Calculated properties

1. KCuTe in #194: DFT (r2SCAN) energy of formation -0.70 eV per atom
2. O3-NaTiO$_2$: hybrid DFT (HSE06) energy of formation -2.61 eV per atom